Calculated properties

At the r2SCAN+rVV10 level, the (001) facet of CaCrO$_{3}$ in Pnma (film thickness 5.2 Å) (remark: not the ground state; doubtful: it includes the strain energy of another functional's geometry) shows a surface energy of 1.3 J/m².
At the HSE12s level, P substituting for Te (site 2 of 3) in a sheet of Hf2TaS3Te3 (1 in 9) shows a work function of 4.9 eV.
According to EAM (force field), Ag$_{4}$CuPd$_{5}$ in Amm2 has a shear modulus (Hill average) of 40.38 GPa, a Young's modulus (Hill average) of 110.9 GPa, a highest zone-centre vibration of the computed cell of 202.7 cm⁻¹, an energy of mixing from Ag2Cu3 and Ag2Pd3 in the I4/mmm structure of -1.768 meV/atom, a Poisson's ratio (Hill average) of 0.374 and a longitudinal speed of sound in a polycrystal of 4.240 km/s.
At the r2SCAN+rVV10 level, the (110) facet of Ti$_{2}$NbC$_{2}$N in I4mm (film thickness 13.0 Å) shows a surface energy of 1.8 J/m².
According to r2SCAN, an Au$_\text{Pd}$ center (12-fold site) in SrPd$_{3}$P in C2/m (1 in every 18 substituted) has a substitution energy of 0.4 eV.
According to r2SCAN+SOC, a Zn$_\text{As}$ center in luzonite Cu$_{3}$AsS$_{4}$ (1 in every 5 substituted) has a density of states within about 0.4 eV of the Fermi level of 0.389 states/eV per atom.
At the SCAN level, a neutral V$_\text{Ge}$ center (site 6 of 6) in Sn$_{4}$Ge$_{3}$ in P1 (supercell of 28 atoms, under tin-rich conditions) (remark: doubtful: it includes the strain energy of another functional's geometry) shows a formation energy of 1.8 eV.
According to r2SCAN, Si substituting for C in Zr2AuC in P63/mmc (1 in 8) has a lattice constant a of 3.405 Å, a lattice constant c of 13.91 Å, a mean distance from the doped site to its 6 nearest neighbours of 2.520 Å and a change in volume per atom of 2.732 %.